According to GGA-PBEsol, Cr incorporated on the vanadium sublattice (Cr_V) in AlB2-type vanadium diboride (1/8 substitution) has a substitution energy E_sub of 1.25 eV.

At the GGA-PBEsol level, mixed-valence perovskite CsAuBr3 (100) (7.6 Å thin film) shows an electron affinity (EA) of 5.02 eV.

According to r2SCAN meta-GGA, V2Ni13 in P-1 has a DOS near E_F (about ±0.4 eV) of 1.259 states/eV per atom.

At the HSE06 hybrid DFT level, PtPd4Se8 in R-3m shows a DOS near E_F (about ±0.4 eV) of 0.240 states/eV per atom.

According to HSE06 hybrid DFT, MgCu2SnTe4 in I-42m (remark: doubtful) has a calculated largest eigenvalue gap in the neighborhood of the Fermi level of 0.986 eV.

At the r2SCAN meta-GGA level, Hg incorporated on the Al sublattice (Hg_Al) in Ti2Co4GaAl in P4/mmm (1/4 substitution) shows a DOS near E_F (about ±0.4 eV) of 0.468 states/eV per atom, a spin polarisation of the electronic states near the Fermi level of 43.90 %, a cell spin magnetic moment of 7.395 Bohr magnetons and a maximum local spin moment of 0.839 Bohr magnetons.

According to r2SCAN meta-GGA, Hf3ZrC3N in Cm has a lattice parameter along the a axis of 5.676 Å, a length of lattice vector b of 3.277 Å and a c of 21.47 Å.

According to HSE06 hybrid DFT, Ti2NbCo3 in Imma has a DOS near E_F (about ±0.4 eV) of 0.350 states/eV per atom.